Simulation summary

ordered In0.5Ga0.5Se (P3m1, #156), two-dimensional crystal, 1 layer by PBE+D3(BJ) (remark: doubtful) => electron affinity 4.2 eV
LiAgCl2(11-20) surface (R-3m, #166), 7.4 Å film by PBE0@PBE => electron affinity 2.5 eV
ordered Na2S0.5Se0.5(101) surface (P4/mmm, #123), 11.5 Å film by AM05 => electron affinity 1.3 eV
stishovite (silicon dioxide) (P42/mnm, #136), (110) surface plane, 8.9 Å film by LDA => electron affinity 4.4 eV; vs experiment: SiO2 (amorphous): electron affinity 0.9 eV (298 K)